Simulation summary

Q: What does CCSD(T) with measured sublimation enthalpies give for the reaction Rh(C2H4)2(acac)(g) + 3 Zn(C2H5)2(g) → Rh(s) + 3 Zn(g) + 19/2 C2H4(g) + 2 CO(g) + 7/2 H2(g) (acac: acetylacetonate)?
A: The ΔH_r at 298 K is 8.61 eV.

Q: What does CCSD(T) with measured sublimation enthalpies give for the reaction MoH2(EtCp)2(g) + 4 chd(g) → Mo(s) + 4 C6H6(g) + 7 C2H4(g) (chd: 1,3-cyclohexadiene)?
A: The ΔH_r at 298 K is 1.23 eV.

Q: What does ωB97M(2) with measured sublimation enthalpies give for the reaction Ir(MeCp)(chd)(g) + 3/4 HCHO(g) → Ir(s) + cyclo[C(CH2)CHCHCHCH](g) + C6H6(g) + 3/4 CH4(g) + 3/4 H2O(g) (chd: 1,3-cyclohexadiene) (remark: the same calculation in ωB97M-V missed its lab check)?
A: The ΔH_r at 298 K is 0.09 eV.

Task: estimate the ωB97M(2) with measured sublimation enthalpies and rev-vdW-DF2's formation energy of the solid result for the reaction 3 Mo(CO)6(g) + 1/3 Si3H8(g) → Mo3Si(s) + 18 CO(g) + 4/3 H2(g) (remark: the same calculation in ωB97M-V missed its lab check).
Answer: ΔH_r at 298 K 7.59 eV

Q: What does ωB97M-V with measured sublimation enthalpies and rev-vdW-DF2's formation energy of the solid give for the reaction MoBr4(g) + 8 SiH2I2(g) → MoSi2(s) + 4 SiI4(g) + 2 SiBr2(g) + 8 H2(g) (remark: this method missed its lab check)?
A: The ΔH_r at 298 K is -1.98 eV.

Q: What does ωB97M(2) with measured sublimation enthalpies and rev-vdW-DF2's formation energy of the solid give for the reaction Ti(CH3CH(CH3)O)4(g) + 2 SiH3N(CH3)2(g) → TiSi2(s) + 4 CH3C(CH3)O(g) + 2 CH3NCH2(g) + 6 H2(g) (remark: the same calculation in ωB97M-V missed its lab check)?
A: The ΔH_r at 298 K is 7.21 eV.

Q: What does ωB97M(2) with measured sublimation enthalpies and rev-vdW-DF2's formation energy of the solid give for Ta(CH3)3Cl2(g) + 9/4 SiH3CH3(g) → TaSi2(s) + 1/4 SiCl2(g) + 21/4 CH4(g) + 3/2 HCl(g) (remark: the same calculation in ωB97M-V missed its lab check)?
A: The ΔH_r at 298 K is -3.02 eV.

Task: estimate the ωB97M-V with measured sublimation enthalpies and rev-vdW-DF2's formation energy of the solid result for the reaction Pt(CH3)2(cod)(g) + SiH4(g) → PtSi(s) + 2 CH2CHCCH(g) + 4 H2(g) + 2 CH3(g) (cod: 1,5-cyclooctadiene) (remark: this method missed its lab check).
Answer: ΔH_r at 298 K 6.13 eV

Task: estimate the CCSD(T) with measured sublimation enthalpies and rev-vdW-DF2's formation energy of the solid result for the reaction TaCl5(g) + 3/2 [AlCl3]2(g) + 7 H2(g) → Al3Ta(s) + 14 HCl(g).
Answer: ΔH_r at 298 K 13.56 eV

Q: What does ωB97M-V with measured sublimation enthalpies give for the reaction Ru(MeCp)2(g) + 5/2 (CH3)3CNH2(g) → Ru(s) + 39/4 C2H4(g) + 5/2 HCN(g) (remark: this method missed its lab check)?
A: The ΔH_r at 298 K is 10.46 eV.

Task: estimate the ωB97M-V with measured sublimation enthalpies and rev-vdW-DF2's formation energy of the solid result for the reaction 3 Ir(EtCp)(cod)(g) + 5 SiH4(g) → Ir3Si5(s) + 3 cyclo[C(CHCH3)CHCHCHCH](g) + 6 C2H4(g) + 3 C2H2(g) + 5/2 H2(g) + 6 CH4(g) (cod: 1,5-cyclooctadiene) (remark: this method missed its lab check).
Answer: ΔH_r at 298 K 1.19 eV

Task: estimate the ωB97M-V with measured sublimation enthalpies and rev-vdW-DF2's formation energy of the solid result for the reaction Ti(CH3CH(CH3)O)4(g) + 3/2 [AlCl3]2(g) + 5/2 H2(g) → Al3Ti(s) + 4 CH3C(CH3)O(g) + 9 HCl(g) (remark: this method missed its lab check).
Answer: ΔH_r at 298 K 15.91 eV

Q: What does ωB97M-V with measured sublimation enthalpies and rev-vdW-DF2's formation energy of the solid give for the reaction 6 AlH3(N(CH3)3)(g) + 1/2 [ScCl3]2(g) → Al3Sc(s) + 3 AlCl(g) + 6 N(CH3)3(g) + 9 H2(g) (remark: this method missed its lab check)?
A: The ΔH_r at 298 K is 5.17 eV.

Q: What does ωB97M-V with measured sublimation enthalpies and rev-vdW-DF2's formation energy of the solid give for the reaction 2 Co(iPr-dad)2(g) + 9 Al(CH3)3(g) + 49/6 H2(g) → Co2Al9(s) + 76/9 CH3CHCH2(g) + 8 HCN(g) + 77/3 CH4(g) (iPr-dad: 1,4-diisopropyl-1,4-diazabutadiene) (remark: this method missed its lab check)?
A: The ΔH_r at 298 K is -4.24 eV.

Task: estimate the ωB97M-V with measured sublimation enthalpies and rev-vdW-DF2's formation energy of the solid result for the reaction Ni(dmap)2(g) + SiH3N(CH3)2(g) → NiSi(s) + 2 CH3N(CH3)CH2C(CH3)O(g) + CH3NCH2(g) + 3 H2(g) (dmap: 1-dimethylamino-2-propoxide) (remark: this method missed its lab check).
Answer: ΔH_r at 298 K 0.92 eV

Task: estimate the ωB97M(2) with measured sublimation enthalpies and rev-vdW-DF2's formation energy of the solid result for the reaction NiCp2(g) + 2 SiH3N(CH3)2(g) → NiSi2(s) + 2 CpH(g) + 2 HN(CH3)2(g) + H2(g) (remark: the same calculation in ωB97M-V missed its lab check).
Answer: ΔH_r at 298 K -0.56 eV

Task: estimate the ωB97M(2) with measured sublimation enthalpies and rev-vdW-DF2's formation energy of the solid result for the reaction Al(CH3CH(CH2)CH3)3(g) + Co(acac)2(g) → CoAl(s) + 3 CH3C(CH2)CH3(g) + 2 CH3CCH(g) + 4 CO(g) + 9/2 H2(g) (acac: acetylacetonate) (remark: the same calculation in ωB97M-V missed its lab check).
Answer: ΔH_r at 298 K 8.20 eV

Task: estimate the ωB97M(2) with measured sublimation enthalpies and rev-vdW-DF2's formation energy of the solid result for the reaction 5 MoCl4(g) + 16 SiHCl3(g) → Mo5Si3(s) + 13 SiCl4(g) + 16 HCl(g) (remark: the same calculation in ωB97M-V missed its lab check).
Answer: ΔH_r at 298 K -7.97 eV

Q: What does ωB97M-V with measured sublimation enthalpies and rev-vdW-DF2's formation energy of the solid give for the reaction 9/2 [Cu(Me-amd)]2(g) + 13 Al(CH3)3(g) → Cu9Al4(s) + 9 Al(Me-amd)(CH3)2(g) + 21 CH3(g) (Me-amd: N,N'-dimethylacetamidinate) (remark: this method missed its lab check)?
A: The ΔH_r at 298 K is 15.87 eV.

Q: What does ωB97M-V with measured sublimation enthalpies and rev-vdW-DF2's formation energy of the solid give for the reaction Co(tmeda)Cl2(g) + 8/3 SiH4(g) → CoSi2(s) + tmeda(g) + 2/3 SiHCl3(g) + 5 H2(g) (tmeda: tetramethylethylenediamine) (remark: this method missed its lab check)?
A: The ΔH_r at 298 K is -2.02 eV.

Q: What does ωB97M-V with measured sublimation enthalpies and rev-vdW-DF2's formation energy of the solid give for the reaction Ti(N(CH3)2)2Cl2(g) + 3/2 [AlI3]2(g) + 7/2 H2(g) → TiAl(s) + 2 AlCl(g) + 2 CH3NCH2(g) + 9 HI(g) (remark: this method missed its lab check)?
A: The ΔH_r at 298 K is 14.81 eV.

Q: What does ωB97M-V with measured sublimation enthalpies and rev-vdW-DF2's formation energy of the solid give for the reaction Ru(tmm)(CO)3(g) + 1/3 Si3H8(g) → RuSi(s) + 2 C2H4(g) + 3 CO(g) + 1/3 H2(g) (tmm: trimethylenemethane) (remark: this method missed its lab check)?
A: The ΔH_r at 298 K is -0.30 eV.

Task: estimate the ωB97M(2) with measured sublimation enthalpies and rev-vdW-DF2's formation energy of the solid result for the reaction Ni(iPr-dad)2(g) + Al(C2H5)3(g) → NiAl(s) + 4 CH3CCH(g) + 3 C2H4(g) + 4 HCN(g) + 15/2 H2(g) (iPr-dad: 1,4-diisopropyl-1,4-diazabutadiene) (remark: the same calculation in ωB97M-V missed its lab check).
Answer: ΔH_r at 298 K 14.78 eV

Q: What does ωB97M-V with measured sublimation enthalpies and rev-vdW-DF2's formation energy of the solid give for the reaction W(C6H6)2(g) + 2 SiH3N(CH3)2(g) → WSi2(s) + 2 CH3NCH2(g) + 6 C2H2(g) + 4 H2(g) (remark: this method missed its lab check)?
A: The ΔH_r at 298 K is 11.74 eV.

Task: estimate the ωB97M-V with measured sublimation enthalpies and rev-vdW-DF2's formation energy of the solid result for the reaction 3 Ir(C2H4)2Cp(g) + SiHCl3(g) + 5/2 H2(g) → Ir3Si(s) + 3 CpH(g) + 6 C2H4(g) + 3 HCl(g) (remark: this method missed its lab check).
Answer: ΔH_r at 298 K 1.03 eV

Task: estimate the CCSD(T) with measured sublimation enthalpies and rev-vdW-DF2's formation energy of the solid result for the reaction NbH3Cp2(g) + 2 SiHCl3(g) + 11/6 H2(g) → NbSi2(s) + CpH(g) + 5/3 CH3CCH(g) + 6 HCl(g).
Answer: ΔH_r at 298 K 5.58 eV